Calculated properties

According to PBEsol, Bi8O8Te3Se (C2/m) has an ω_max(Γ) of the simulation cell of 438.7 cm-1 and an enthalpy of mixing ΔH_mix from the I4/mmm end members Bi2O2Se and Bi2O2Te of 5.582 meV/atom. According to r²SCAN, an ordered Ga0.5Al0.5Sb(11-20) slab (R3m, rhombohedral) (d_slab = 11.0 Å) has a conduction band minimum below the vacuum level of 4.08 eV. According to SevenNet-l3i5 (machine-learned potential), FeB-type TiSi has a V/N of 14.9 Å³ per atom. At the HSE06@PBE level, an α-CdSO4(100) slab (d_slab = 9.9 Å) shows a valence band maximum below the vacuum level of 8.98 eV. According to PBEsol, TiZnRh2 (P4/mmm, tetragonal) has a crystallographic density Dx of 9.743 g cm⁻³, an avg. NN distance rNN of 2.611 Å, a mean bond length at the Rh site for 12-fold coordination of 2.707 Å and a mean bond length at the Zn site for 12-fold coordination of 2.707 Å. At the r²SCAN level, a Co3Cu2(001) slab (Immm, orthorhombic) (d_slab = 19.0 Å) (remark: doubtful: it includes the strain energy of another functional's geometry) shows a γ_surf of 1.92 J m-2. According to MACE-MPA-0 (machine-learned potential), HfZrSnGeO8 (Pmmm, orthorhombic) has an arithmetic mean of the Voigt and Reuss shear moduli of 89.01 GPa, an aggregate Young's modulus Y (VRH) of 230.9 GPa, an ω_max(Γ) of the simulation cell of 788.8 cm-1, an enthalpy of mixing ΔH_mix from the Pmmm end members HfSn2GeO8 and HfZr2GeO8 of 3.252 meV/atom, a Poisson's ratio νH in the Hill approximation of 0.297 and a polycrystalline longitudinal elastic wave velocity vl of 6.782 km/s. At the PBEsol level, a CdHgSTe(11-20) slab (R3m, rhombohedral) (d_slab = 8.7 Å) shows an avg. NN distance rNN of 2.554 Å, an extent of the slab's atomic coordinates along the surface normal of 7.478 Å and a shortest interatomic distance of 2.464 Å. According to PBEsol, the In_Sn defect (next to 6 Ag and 3 Sc) in ScAgSn (P31m, trigonal) (on 1 of 9 sublattice sites) has a substitution energy E_sub of 0.38 eV. In the lab, Sn3N4 (γ, spinel, Fd-3m) shows a bulk modulus of 149 GPa (equation of state). At the PBEsol level, β-Sn3N4 shows a bulk modulus K of 115 GPa. According to HSE06, Li3PSe4 (I-42m) has a theoretical lowest direct band-gap energy E_dir of 2.909 eV. According to LDA, a RuCoSi2(001) slab (P21, monoclinic) (d_slab = 9.1 Å) has a work function φ of 4.66 eV. At the optB88-vdW level, Fe substituting for Mn (site 1 of 2) in Cs2Mn3S4 (Ibam) (16.7% Fe) (remark: not the ground state; doubtful: the moment doesn't fit the electron count, so bands are partly filled on this k-mesh) shows a M_tot per cell of 28.53 μ_B and a maximum atom-resolved spin moment of 4.542 μ_B. At the revPBE level, a Hg2PBr(11-20) slab (R3m, rhombohedral) (d_slab = 6.4 Å) shows a conduction band minimum below the vacuum level of 3.07 eV. According to PET-OMat-S (machine-learned potential), the Si_Sn^0 defect in ordered Sn0.125Si0.875 (P-43m, cubic) (supercell of 32 atoms, under tin-rich conditions) has an E_f of -0.68 eV. At the PBE level, the V_Ti^0 defect in tetragonal perovskite BaTiO3 (biaxially strained by -2.4% in the (001) plane, cell of 30 atoms) shows a M_tot per cell of 4 μ_B and a maximum atom-resolved spin moment of 0.504 μ_B.